Relaxed structures from a DFT study of cleavage through a sheet of interstitial C in the (111) plane of CoSi2 (Fm-3m); fluorite-type structure, 2.05 C per nm² or 1 per 4 primitive cells of the plane, neutral cell, cut between atomic planes 1.53 Å apart, with Si outermost on both sides

They can include metastable forms, forms that only their symmetry keeps from distorting, and reference structures, such as a clean host or a free molecule. Many lattices were held, and may come from another functional. Learned potentials proposed many of the starting structures, and made any amorphous part.

A slab (1 C, 16 Co and 32 Si atoms), relaxed in r2SCAN with the first 16 atoms held:
49
Lattice="7.5133 0 0 3.7567 6.5068 0 0 0 23.2" pbc="T T F"
Co 3.757 2.168 10.084
Co 7.514 2.168 10.084
Co 5.635 5.422 10.084
Co 9.392 5.422 10.084
Si 0 0 10.851
Si 3.757 0 10.851
Si 1.879 3.253 10.851
Si 5.635 3.253 10.851
Si 3.757 2.168 12.385
Si 7.514 2.168 12.385
Si 5.635 5.422 12.385
Si 9.392 5.422 12.385
Co 0 0 13.151
Co 3.757 0 13.151
Co 1.879 3.253 13.151
Co 5.635 3.253 13.151
Si 0.004 0.002 6.367
Si 3.756 -0.001 6.374
Si 1.878 3.253 6.374
Si 5.637 3.254 6.378
Co 1.881 1.086 7.012
Co 5.637 1.084 7.03
Co 3.758 4.339 7.03
Co 7.514 4.338 7.022
Si 3.757 2.169 7.789
Si 7.516 2.169 7.791
Si 5.637 5.424 7.791
Si 9.391 5.421 7.782
Si 1.878 1.084 9.312
Si 5.636 1.086 9.323
Si 3.759 4.337 9.323
Si 7.509 4.335 9.318
Si 1.879 1.084 13.85
Si 5.633 1.079 13.902
Si 3.752 4.337 13.902
Si 7.504 4.332 13.956
Si 5.623 3.246 15.408
Si 9.358 3.283 15.444
Si 7.523 6.462 15.444
Si 11.267 6.504 15.43
Co 5.645 1.066 16.196
Co 1.998 1.153 16.151
Co 3.746 4.355 16.196
Co 7.457 4.305 16.336
Si 3.843 2.218 16.774
Si 9.382 5.416 16.842
Si 7.493 2.078 17.081
Si 5.547 5.449 17.081
C 1.104 0.637 17.59

A slab (1 C, 16 Co and 32 Si atoms), relaxed in r2SCAN with the first 16 atoms held:
49
Lattice="7.5133 0 0 3.7567 6.5068 0 0 0 23.2" pbc="T T F"
Co 3.756 2.168 10.084
Co 7.513 2.168 10.084
Co 5.634 5.421 10.084
Co 9.391 5.421 10.084
Si 1.878 3.252 10.851
Si 5.634 3.252 10.851
Si 3.756 6.506 10.851
Si 7.513 6.506 10.851
Si 3.756 2.168 12.385
Si 7.513 2.168 12.385
Si 5.634 5.421 12.385
Si 9.391 5.421 12.385
Co 1.878 3.252 13.151
Co 5.634 3.252 13.151
Co 3.756 6.506 13.151
Co 7.513 6.506 13.151
Si 1.884 3.248 6.384
Si 5.639 3.25 6.383
Si 3.763 6.503 6.384
Si 7.516 6.504 6.379
Co 1.884 1.08 7.023
Co 5.64 1.08 7.022
Co 3.761 4.334 7.048
Co 7.518 4.334 7.022
Si 3.761 2.163 7.79
Si 7.518 2.165 7.796
Si 5.642 5.419 7.79
Si 9.393 5.42 7.79
Si 1.879 1.083 9.325
Si 5.635 1.085 9.322
Si 3.758 4.336 9.342
Si 7.512 4.336 9.322
Si 1.881 1.082 13.911
Si 5.631 1.082 13.91
Si 3.743 4.345 13.897
Si 7.513 4.34 13.91
Si 3.741 0.008 15.434
Si 7.501 0.023 15.448
Si 5.615 3.264 15.384
Si 9.364 3.251 15.448
Co 5.614 1.097 16.218
Co 7.491 4.348 16.218
Co 3.728 4.353 16.187
Co 1.882 1.081 16.382
Si 3.821 2.244 16.841
Si 5.601 5.327 16.841
Si 9.384 5.425 16.815
Si 7.351 2.261 17.031
C 1.265 1.437 17.899

A slab (1 C, 16 Co and 32 Si atoms), relaxed in r2SCAN with the first 16 atoms held:
49
Lattice="7.5133 0 0 3.7567 6.5068 0 0 0 23.2" pbc="T T F"
Co 3.757 2.169 10.084
Co 7.513 2.169 10.084
Co 5.635 5.422 10.084
Co 9.392 5.422 10.084
Si 0 0 10.851
Si 3.757 0 10.851
Si 1.878 3.253 10.851
Si 5.635 3.253 10.851
Si 3.757 2.169 12.385
Si 7.513 2.169 12.385
Si 5.635 5.422 12.385
Si 9.392 5.422 12.385
Co 0 0 13.151
Co 3.757 0 13.151
Co 1.878 3.253 13.151
Co 5.635 3.253 13.151
Si 3.752 0.005 6.383
Si 7.508 0.002 6.387
Si 5.63 3.256 6.383
Si 9.388 3.257 6.383
Co 1.872 1.089 7.031
Co 5.629 1.088 7.028
Co 3.751 4.343 7.034
Co 7.508 4.344 7.022
Si 3.753 2.173 7.79
Si 7.507 2.175 7.796
Si 5.631 5.427 7.79
Si 9.386 5.427 7.788
Si 1.876 1.087 9.332
Si 5.638 1.088 9.33
Si 3.756 4.339 9.333
Si 7.514 4.335 9.325
Si 1.882 1.086 13.922
Si 5.634 1.074 13.901
Si 7.514 4.33 13.905
Si 3.742 4.366 13.884
Si 0.066 0.034 15.418
Si 1.953 3.232 15.397
Si 5.573 3.314 15.376
Si 7.57 6.423 15.456
Co 2.018 1.045 16.226
Co 5.662 1.092 16.238
Co 3.772 4.382 16.209
Co 7.513 4.188 16.267
C 6.744 2.463 16.617
Si 3.788 2.227 16.843
Si 5.659 5.42 16.818
Si 9.377 5.391 16.797
Si 8.311 2.404 17.511

A periodic cell of the crystal with a sheet of the guest (1 C, 16 Co and 32 Si atoms), relaxed in r2SCAN with its height free:
49
Lattice="7.5133 0 0 3.7567 6.5068 0 -3.7567 -2.1689 12.2872" pbc="T T T"
C 2.962 2.792 0.424
Si 0.022 0.028 0.739
Si 3.779 0.044 0.74
Si 5.656 3.245 0.747
Si 8.956 3.494 0.928
Co 1.931 1.259 1.419
Co 5.69 1.083 1.534
Co 3.697 4.326 1.482
Co 7.319 4.491 1.639
Si 3.865 2.154 2.292
Si 5.5 5.558 2.308
Si 7.473 2.199 2.352
Si 9.352 5.487 2.358
Si 1.879 1.136 3.814
Si 3.739 4.353 3.831
Si 5.647 1.09 3.874
Si 7.475 4.376 3.908
Co 3.767 2.181 4.58
Co 7.514 2.188 4.61
Co 9.386 5.433 4.618
Co 5.593 5.476 4.606
Si -0.021 0.025 5.397
Si 3.748 0.016 5.383
Si 1.89 3.26 5.363
Si 5.63 3.281 5.378
Si -1.848 -1.104 6.917
Si 1.904 -1.104 6.923
Si 0.027 2.148 6.912
Si 3.79 2.142 6.901
Co 0.022 -0.016 7.689
Co 3.801 -0.023 7.694
Co 1.915 3.224 7.652
Co 5.664 3.211 7.687
Si 1.918 1.058 8.42
Si 3.792 4.309 8.418
Si 7.544 4.304 8.423
Si 5.672 1.05 8.506
Si 1.93 3.202 9.92
Si 0.093 -0.065 9.956
Si 3.834 -0.052 9.993
Si 5.678 3.174 9.993
Co 1.97 1.036 10.724
Co 3.814 4.277 10.722
Co 7.547 4.255 10.727
Co 5.75 0.979 10.91
Si -1.837 -1.242 11.425
Si 1.929 -1.132 11.497
Si 0.141 2.106 11.462
Si 3.757 2.166 11.484

A periodic cell of the crystal with a sheet of the guest (1 C, 16 Co and 32 Si atoms), relaxed in r2SCAN with its height free:
49
Lattice="7.5133 0 0 3.7567 6.5068 0 -3.7567 -2.1689 12.4086" pbc="T T T"
Si 0.306 0.182 0.526
Si 3.757 -0.021 0.743
Si 1.861 3.262 0.742
Si 5.603 3.226 0.779
Co 1.976 1.139 1.54
Co 5.692 1.021 1.56
Co 7.448 4.298 1.576
Co 3.741 4.4 1.56
C 10.356 5.963 1.562
Si 3.826 2.201 2.339
Si 7.564 2.176 2.372
Si 5.668 5.46 2.373
Si 9.11 5.267 2.589
Si 1.885 1.086 3.868
Si 5.611 1.062 3.95
Si 3.727 4.325 3.951
Si 7.402 4.271 3.975
Co 7.5 2.12 4.668
Co 3.75 2.163 4.654
Co 5.587 5.433 4.669
Co 9.326 5.382 4.744
Si -0.042 -0.026 5.48
Si 3.717 0.006 5.47
Si 1.865 3.213 5.469
Si 5.617 3.241 5.459
Si -1.869 -1.08 7.035
Si 1.884 -1.066 6.996
Si 0.019 2.164 6.996
Si 3.774 2.178 6.981
Co 5.658 3.266 7.742
Co 0.011 0.006 7.782
Co 3.765 0.024 7.764
Co 1.904 3.247 7.763
Si 1.895 1.093 8.546
Si 5.65 1.108 8.528
Si 3.785 4.338 8.529
Si 7.538 4.351 8.49
Si 5.71 3.296 10.044
Si 0.051 0.029 10.065
Si 3.803 0.056 10.057
Si 1.952 3.264 10.057
Co 7.612 4.393 10.78
Co 1.917 1.105 10.874
Co 5.681 1.15 10.855
Co 3.837 4.344 10.856
Si -1.734 -1.002 11.55
Si 1.94 -1.057 11.577
Si 0.056 2.206 11.576
Si 3.782 2.183 11.656
